When Co on In's site in bixbyite In2O3 [Ia-3] (charge +1, spin 1/2, on the In site with 6 O at a mean 2.18 Å, about S6 symmetry, nucleus: In with 6 O at 2.14 to 2.23 Å, 6.35 Å from the atom with the most spin, mean of 6 alike) is calculated with HSE06 (remark: the isotropic part lacks core polarization), the isotropic ¹¹⁵In hyperfine coupling a is 1.59 MHz and the axial ¹¹⁵In hyperfine coupling b (A∥ = a + 2b) is 0.07 MHz.
We ran LAK on an O vacancy in a stack of monoclinic HfO2(010) between W(110) electrodes with 5.6 more O per nm² (9.0 Å from the electrode's outer plane at interface 1, in the monoclinic HfO2, at a site bonded to 3 Hf, 9.4×10¹³ per cm²) (remark: one site in one model; another charge is nearly as low) and found that its charge state at the electrode's Fermi level is 0.00 e and its number of Bader electrons that the electrode gains from the defect is 0.00.
We ran PBEsol (partly with r²SCAN force constants) + T-matrix and Boltzmann transport on cobalt at the silicon position (Co$_{Si}$) in 4H-SiC [No. 186] (4H structure, defect on Si_h with net charge -2 and 3 unpaired electrons, carrier scattering not included, 1e20 defects per cm³, mean over crystal directions) (remark: the same calculation in r2SCAN missed its lab check on dopants that give free carriers; the defect's scattering is probably a little low; leaves out scattering by the defect's spin or reorientation; from a small supercell, whose images affect the defect strongly) and found that its reduction of the lattice thermal conductivity at 300 K is 53 % and its added thermal resistivity at 300 K is 2.7 m K/kW.
When copper at the yttrium position (Cu$_{Y}$) in YAl$_3$N$_4$ [No. 8] (atomically ordered alloy) is calculated with HSE06 (remark: not converged with the cell's size; less sure for a partly filled d or f shell; the host's gap may be too narrow; this method missed its lab check), the transition level above valence band (+4/+2) is 0.73 eV and the transition level below conduction band (+4/+2) is 3.01 eV.
When the second intermediate in the aqueous cleavage of the Si-O bond of Si(OH)2F-OSi(OH)3 (a cluster model of SiO2) by water (helped by NH3) (3 further explicit waters, etchant at 1 mol/L, associative path; at this point: adduct) is calculated with ωB97M-V/SMD//B3LYP-D4, the Si-O Wiberg bond order (bond to the leaving group) is 0.52, the intrinsic atomic orbital charge on the central Si is 1.91 e and the intrinsic atomic orbital charge on the leaving O is -1.03 e.
When an O atom (bonded to 3 In and 1 Zn; 3.31 Å from the defect) at interstitial H (charge -1; as a hydroxyl; nearest metals Zn at 2.2 Å, In at 2.6 Å, Zn at 2.9 Å, In at 3.1 Å and In at 3.1 Å) in amorphous In-Zn oxide (In:Zn = 2:1) is calculated with r²SCAN (remark: not checked against measurements; a learned potential made the glass; the structure isn't a minimum in HSE06; it may ionize in a larger cell; metals trap two of the electrons, and in HSE06 such forms are almost never as stable as charge +1; includes a lasting rearrangement of the glass; without the cell's charged background, about 0.2 eV higher per unit of positive charge; with the core hole its sign may differ), the initial-state O 1s binding-energy shift (relative to its element's mean in the defect-free film) is 0.04 eV and the initial-state O 1s binding-energy shift (relative to the same atom without the defect) is -0.24 eV.
We ran HISS on Hf on Si's site next to a vacancy of O in alpha-quartz SiO2 [P3221] (net spin 0 μB at charge 0 and 1 μB at charge -1) (remark: the same atoms are lower as another defect; such values missed their lab check) and found that its vertical emission energy if radiative (electron capture at charge 0) is 0.06 eV, its vertical photoionization energy (electron release from charge -1) is 2.22 eV, its vertical emission energy if radiative (hole capture at charge -1) is 6.76 eV and its vertical photoionization energy (hole release from charge 0) is 8.91 eV.
When an In atom (bonded to 5 O; 3.85 Å from the defect) at an O vacancy (charge 0; the missing O was bonded to 1 In and 3 Zn; nearest metals In at 1.2 Å, Zn at 2.0 Å, Zn at 2.4 Å, Zn at 2.8 Å and Zn at 3.3 Å) in amorphous InGaZnO_x (In/Ga/Zn molar ratio 3/1/1) is calculated with r²SCAN (remark: such values missed their lab check, which had only other elements; a learned potential made the glass), the quadrupole coupling C_Q of ¹¹⁵In is -101 MHz and the field-gradient asymmetry η is 0.81.
When the second intermediate of Si-O bond breaking in the aqueous etching of SiO$_2$ by HF (modeled with the Si(OSiH$_3$)(OH)$_2$-OSiH$_3$ cluster) (6 further explicit waters, etchant at 1 mol/L, associative path; at this point: adduct) is calculated with ωB97M-V/SMD//B3LYP-D4, the Si-O Wiberg bond order (bond to the leaving group) is 0.35, the intrinsic atomic orbital charge on the central Si is 1.92 e, the intrinsic atomic orbital charge on the leaving O is -0.86 e and the Si-F Wiberg bond order (new bond) is 0.53.
When a Pca2_1 Hf$_{0.5}$Zr$_{0.5}$O$_2$ (010) slab in vacuum (6 cation layers) (polar axis along c, alternating Hf and Zr planes, 2 HCl adsorbed per 27 Å² surface cell on each side) is calculated with one-shot HSE06 on r²SCAN+rVV10 orbitals and geometries (remark: this method missed its lab check; sensitive to the arrangement of H; the k-mesh can miss a band edge), the ionisation energy (from the bulk band edge, mean of both faces) is 9.48 eV.
We ran GGA-PBEsol on Pca2₁ ZrO$_2$ with 3.12% Ba on cation sites, compensated by vacancies on 1.56% of O sites ((111) film biaxially strained by +3%, one Zr$_{31}$BaO$_{63}$ SQS, P reversal in 32 f.u., lowest path found, path unconstrained) (remark: not checked against measurements) and found that its switching barrier is 14.3 meV per formula unit.
When a free-standing (100) slab of tetragonal (P42/nmc) ZrO$_2$ with 8 cation layers (indexing cell: 3.6 × 3.6 × 5.2 Å, surface substitution: O → 2 F, count on each face: 1 per 37 Å² cell) is calculated with one-shot HSE06 on r²SCAN+rVV10 orbitals and geometries (remark: not checked against measurements), the energy of the crystal that it was cut from relative to the bulk monoclinic (P21/c) phase is 96.6 meV per cation.
We ran a collision-limit estimate on ωB97M-V//PBE0-D3(BJ) with Lindemann falloff on the gas-phase reaction TaCl5 → TaCl4 + Cl (remark: not checked against measurements) and found that its log10 of an upper bound on the rate constant in s⁻¹ (300 °C, in 100 Pa of N2) is -13.6.
When an O atom (bonded to 1 In, 2 Ga and 1 Zn at 1.91 to 2.14 Å) in amorphous InGaZnO_x (In/Ga/Zn molar ratio 1/2/1) (quenched, defect-free, sample ID 4) is calculated with r²SCAN with semicore states (remark: such values missed their lab check; a learned potential made the glass), the quadrupole coupling C_Q of ¹⁷O is -2.72 MHz.
We ran PBEsol ΔSCF on HSE06 geometries on a Si atom (bonded to 4 O at 1.59 to 1.78 Å; 1.7 Å from the defect's centre; 4.7 Å into the amorphous Si4O5N2 from the interface) at an N vacancy (charge +1; 3.7 Å into the amorphous Si4O5N2 from the interface) in a stack of Si$_4$O$_5$N$_2$/Si(001) interface (remark: atoms' shifts narrowly missed their lab check; one small model of the interface; atoms move off their sites; a final state kept from drawing electrons into an empty level; the frozen core made Si's shifts 12% too large in test molecules; includes this model's interface dipole) and found that its core-level Si 2p binding-energy shift (relative to the mean line inside the Si without the defect) is 5.38 eV, its initial-state part of the Si 2p shift (relative to the mean line inside the Si without the defect) is 3.32 eV and its final-state (screening) part of the Si 2p shift (relative to the mean line inside the Si without the defect) is 2.06 eV.
We ran transition-state theory on rev-vdW-DF2//r²SCAN+rVV10 on the reaction N-H* + Hf(NO3)4 → N-Hf(NO3)3* + HNO3 at a full inhibitor layer of acetylacetone (enol) (bound by Hacac + NH2* → C5H7O2* + NH3; 3.4 per nm²), less one molecule per cell, on amorphous Si$_3$N$_4$ film surface with NH$_2$ and NH site densities of 4.3 and 4.3 nm⁻², respectively (1.16 nm² supercell, gas pressure 10 Pa) (remark: not checked against measurements; from a constrained structure, not a true saddle; its edge-sharing tetrahedra may be unusually reactive; one patch of a glass that a learned potential made; the slab has a lower form; the true top may be higher; with estimated vibrations) and found that its Arrhenius activation energy of the reaction from the adsorbed state (250 °C) is 2.81 eV, its log10 of the rate constant of the reaction from the adsorbed state in s⁻¹ (250 °C) is -14.0 and its log10 of the reaction probability per collision (250 °C) is -20.7.
We ran ωB97M-V/SMD//B3LYP-D4 with no outer waters on [Ni(C$_6$H$_8$N$_3$O$_2$)(H$_2$O)$_3$]⁺ dissolved in water (octahedral, triplet, ligand bound by 1 amine N, 1 carboxyl O and 1 ring N, protonated at ring N; ligand, in any protonation state: L-histidinate) and found that its intrinsic atomic orbital charge on Ni is 1.35 e, its intrinsic atomic orbital charge on the L-histidinate ligand is -0.60 e, its mean intrinsic atomic orbital charge per water ligand is 0.08 e, its intrinsic atomic orbital charge on the most positive H is 0.431 e and its spin population on Ni is 1.74.
When HfO$_2$:Mg (3.12 cat%) in the monoclinic P21/c phase with compensating V_O on 1.56% of sites (in-plane lattice fixed to the polar phase's (001) plane at -2% biaxial strain, most stable orientation of this phase, one Hf$_{31}$MgO$_{63}$ special quasirandom structure) is calculated with r²SCAN+rVV10, the mean Bader charge of Mg is 1.76 e, the mean Bader charge of Hf is 2.71 e and the mean Bader charge of O is -1.36 e.
When the reaction SiBr2I2* → SiBrI2* + Br* on Si-terminated C54-TiSi2(111) is calculated with RPBE//rev-vdW-DF2 (remark: the path may rise further; only an estimate, as no saddle converged; further bonds break past the saddle), the energy of the transition state relative to the gas-phase reactant is 0.88 eV.
When a gold–nitrogen defect pair (Au$_{Si}$–N$_{Si}$) in Si (charge +1, spin 1/2, about C1 symmetry, nucleus: Au with 3 Si at 2.42 to 2.44 Å, part of the defect, 2.42 Å from the atom with the most spin) is calculated with DD-PBE0 on HSE06 geometries, the net spin on the atom (in its Voronoi cell) is 0.172 electrons.
We ran LAK on r²SCAN geometries on an In atom (bonded to 6 O; 2.06 Å from the defect) at an O vacancy (charge +2; the missing O was bonded to 3 In and 1 Ga; nearest metals In at 2.1 Å, In at 2.5 Å, In at 2.5 Å, Ga at 2.8 Å and Ga at 3.7 Å) in amorphous InGaZnO_x (In/Ga/Zn molar ratio 3/2/1) (remark: such values missed their lab check, which had only other elements; a learned potential made the glass) and found that its quadrupole coupling C_Q of ¹¹⁵In is -237 MHz.
When the fcc Cu(111) / 1 atomic plane of hcp Ti(0001) / fcc Cu(111) junction (lowest layer named first, shared in-plane supercell holding 4:3:4 surface cells, peak strain 0.4%, angle between close-packed rows across the lower interface 30°, across the upper 30°, metal on the two sides in twinned orientations) is calculated with PBEsol + Landauer transport (remark: the same calculation in r2SCAN missed its lab check on sharp joins of pure metals; an idealized interface; a layer is distorted or partly rebuilt; its magnetic state is unsure), the specific resistance is 1.01 fΩ m², the mean electron reflection probability is 53.0 % and the Landauer conductance per area is 0.5248 ×10¹⁵ S/m².
We ran r²SCAN+rVV10 on the reaction Al-O + HF → Al-F + H-O of one molecule with one Al-O bond in amorphous phase of Al$_2$O$_3$ (encounter complex before reaction at one 1.85 Å bond selected for a low-lying TS, attacked Al centre with 5 O ligands, departing O linked to 3 Al at 92° and 145° to that bond) (remark: a learned potential made the glass) and found that its distance from the attacked Al to the leaving O is 1.97 Å, its distance from the attacked Al to the molecule's F is 2.88 Å, its distance from the molecule's F to the transferred H is 1.05 Å and its distance from the leaving O to the transferred H is 1.36 Å.
When copper at the aluminum position (Cu$_{Al}$) in alpha-AlF$_3$ is calculated with DD-RSH-CAM (remark: this method missed its lab check on levels), the zero phonon line (electron capture at charge 0) is 8.31 eV, the relaxation energy (electron capture at charge 0) is 1.90 eV, the mean phonon energy (electron capture at charge 0) is 91 meV, the lower bound on the Huang Rhys factor (electron capture at charge 0) is 21.0, the classical barrier to nonradiative capture (electron capture at charge 0) is 5.39 eV and the emission peak if radiative (electron capture at charge 0) is 6.40 eV.
When aluminum at the carbon position (Al$_{C}$) in Ta$_2$C [No. 164] (chemical potentials bounded by the elemental phases or spontaneous vacancy formation, competing compounds not considered) is calculated with PBEsol on r²SCAN geometries (remark: not checked against measurements), the solution energy (Ta-rich, Al from bulk Al) is 4.58 eV and the solution energy (C-rich, Al from bulk Al) is 6.58 eV.
When the reaction MoFCl⁺(g) → MoF⁺(g) + Cl(g) is calculated with ωB97M-V//ωB97X-D3(BJ) (remark: not checked against measurements), the dissociation energy at 0 K is 3.21 eV.
When B solute at the Cu(111)∥BLG coincidence-lattice interface (0.66 nm² per solute atom, 12:13 coincidence of surface unit cells, 16.1° in-plane rotation, strain in graphene of -1.5% and -1.5%) is calculated with rev-vdW-DF2 (remark: not checked against measurements; an idealized interface, with no sites tried inside the graphene), the segregation energy from an interstitial site in bulk Cu (negative if bound) (most stable site) is -0.36 eV.
When IrF6 adsorbed on Ir(111) precovered with 3.9 NH per nm² (1.03 nm² cell) is calculated with rev-vdW-DF2 (remark: this method missed its lab check on clean surfaces; the layer has a lower arrangement that the search missed; the search may have missed a lower arrangement of the layer), the adsorption energy (negative if bound) is -3.02 eV and the change in adsorption energy from the clean surface (positive if weaker) is -0.68 eV.
When the initial uptake of trimethylaluminium after the inhibitor aniline (100 Pa; a full layer wherever it stays) on bare Ru(0001) versus amorphous Al2O3 with 7.2 OH per nm² (precursor at 10 Pa) is calculated with transition-state theory on optB88-vdW//r²SCAN+rVV10 (no better than guessing on published processes) (remark: r2SCAN+rVV10 missed its lab check on sticking probabilities; first steps on ideal surfaces, not a film's selectivity; one patch of a glass that a learned potential made; the slab has a lower form; this approach missed its lab check on selectivity; uptake on Ru(0001) may be too high), the log10 of the uptake rate on Ru(0001) over that on Al2O3 (150 °C) is 0.0.
When a carbon–nitrogen defect pair (C$_{O}$–N$_{O}$) in m-HfO$_2$ (charge 0, spin 1/2, on the O site with 4 Hf at a mean 2.20 Å and the O site with 3 Hf at a mean 2.08 Å, about C1 symmetry, nucleus: O with 3 Hf at 2.02 to 2.14 Å, 2.92 Å from the atom with the most spin) is calculated with HSE06 (remark: this charge is never the stable one; the sign means little, as η is near 1), the quadrupole coupling eQVzz/h of ¹⁷O is -0.59 MHz and the field-gradient asymmetry η is 0.94.
When an O vacancy (charge +1; the missing O was bonded to 3 Ga; nearest metals Ga at 1.7 Å, Ga at 1.9 Å, Ga at 2.4 Å, Ga at 3.3 Å and Ga at 3.6 Å) in Ga$_2$O$_3$ (amorphous) is calculated with LAK on r²SCAN geometries (remark: not checked against measurements; a learned potential made the glass; this form is never the stable one in HSE06), the standard deviation of the whole ESR pattern from In, Ga and H hyperfine splittings is 58.6 mT, the standard deviation of the whole ESR pattern from In, Ga and H hyperfine splittings (without the nucleus that adds most) is 38.7 mT and the participation ratio of the spin (as a share of a cell of about 180 atoms) is 0.049.
We ran RPBE//rev-vdW-DF2 on the reaction CH3CC* → CH2CC* + H* on Al/Ir-terminated IrAl(110) (remark: not checked against measurements) and found that its reaction energy (each species adsorbed separately) is 0.24 eV.